Simulation summary

TiWCoCu in Pmmm, orthorhombic, [001] axis strained uniaxially by +2% / r2SCAN / density of electronic states g(E) within roughly 0.2 eV on either side of the Fermi level 0.841 states/eV per atom / avg. Fermi velocity vF 3.941 10⁵ m/s
body-centered cubic molybdenum, -0.8% isotropic strain within the (110) plane / TASK / density of electronic states g(E) within roughly 0.2 eV on either side of the Fermi level 0.553 states/eV per atom / avg. Fermi velocity vF 8.799 10⁵ m/s